compound  system  theory  remark  result
Mg_Co at the CoSi2(111) (Si-terminated)/bilayer-graphene coincidence interface  one solute in every 1.10 nm², 3:7 surface cells coincident, 10.9° twist, graphene lattice strained by 0.1% and 0.1%  r2SCAN+rVV10  not checked against measurements; an idealized interface, with no sites tried inside the graphene; the solute relaxes over 1 Å off that site  segregation energy from its most stable form, off the lattice sites beside an empty Co site, in bulk CoSi2 (negative if bound) (most stable site) -3.05 eV
CoSi2(111) (Si-terminated)/WC-type TaN(0001) (Ta-terminated) CSL interface with Ti in place of Co  solute at the most open of the Co sites, 0.86 nm² of interface per solute, matching 7:12 surface unit cells, rotated 10.9°, TaN at -2.2% and -2.2% strain  r2SCAN  not checked against measurements; an idealized interface, with no sites tried inside the TaN  segregation energy from its most stable form, off the lattice sites beside an empty Co site, in bulk CoSi2 (negative if bound) -0.55 eV